Simulation summary

rhombohedral Al4As4SeZn in R3m, rhombohedral
functional: DFT-r2SCAN
bulk elastic modulus: 73 GPa

monoclinic Ag5InSn in P21/m, monoclinic
functional: DFT-r2SCAN
bulk elastic modulus: 87 GPa

BaLaF5 in P21/c
functional: DFT-r2SCAN
bulk elastic modulus: 67 GPa

PtSbTe in P213
functional: r2SCAN+rVV10
bulk elastic modulus: 105 GPa

tetragonal Au5Pd4 in I4/mmm, tetragonal
functional: DFT-r2SCAN
bulk elastic modulus: 169 GPa

orthorhombic Al2O5Sr2 in Pbca, orthorhombic
functional: DFT-r2SCAN
bulk elastic modulus: 92 GPa

tetragonal AgAsCu2Te4 in I-42m, tetragonal
functional: r2SCAN+rVV10
bulk elastic modulus: 56 GPa

tetragonal CdMg2Te5Zn2 in I-4m2, tetragonal
functional: DFT-r2SCAN
bulk elastic modulus: 42 GPa

rock salt barium polonide
functional: DFT-r2SCAN
bulk elastic modulus: 28 GPa

orthorhombic Cu3FeLa2O10Sr2 in Pbam, orthorhombic
functional: r2SCAN+U
bulk elastic modulus: 143 GPa

monoclinic MnNiO6Pr2 in P21/c, monoclinic
functional: r2SCAN+U
bulk elastic modulus: 171 GPa

Aurivillius-phase strontium bismuth tantalate in Cmc21, orthorhombic
functional: r2SCAN+rVV10
bulk elastic modulus: 84 GPa